Simulation summary

1. Li4CuOsO6 (space group C2, no. 5): r2SCAN size of the spin moment per copper atom with spin-orbit interaction included 0.82 μB, size of the spin moment per osmium atom with spin-orbit interaction included 1.11 μB, total spin magnetic moment with spin-orbit coupling 0.91 μB per formula unit
2. Sr2Cu3O4I2 (space group I4/mmm, no. 139): r2SCAN+U size of the spin moment per copper atom with spin-orbit interaction included 0.63 μB, total spin magnetic moment with spin-orbit coupling 1.00 μB per formula unit